Calculated properties

With r2SCAN+rVV10, we obtain for the ligand transfer F* + Hacac → acac* + HF, which hands acac to a top Sc atom (originally bonded to 5 F) on ScF3(100) at its fivefold site (1.62 nm² cell) an O-Sc separation at the saddle point (bond formed in the reaction) of 2.06 Å, a H-F separation at the saddle point (bond formed in the reaction) of 1.13 Å, a H-O separation at the saddle point (bond broken in the reaction) of 1.21 Å, a F-Sc separation at the saddle point (bond broken in the reaction) of 2.16 Å and a ν$_{imag}$ of the transition state (lower bound) of 252 1/cm.